Calculated properties

LDA predicts that NbTaLi2O6 [C2, no. 5] has a volume per atom of 11.4 Å³ per atom.

PBE+D3(BJ) gives Re4S5Se3 [P3m1, no. 156] a formation energy per atom of -0.27 eV per atom.

GFN1-xTB (tight binding) gives GeSi5N8 [I-4, no. 82] (-1% equibiaxial strain in (110)) an average electron effective mass of 0.97 mₑ.

PBEsol predicts that Sc3Si6N11 [P4bm, no. 100] has a D_calc of 3.358 g/cm3, a ⟨d_NN⟩ of 1.781 angstrom, a lattice parameter a of 9.695 angstrom, a lattice parameter c of 4.814 angstrom and a mean first-shell distance ⟨R⟩ for the Sc site of 2.329 angstrom.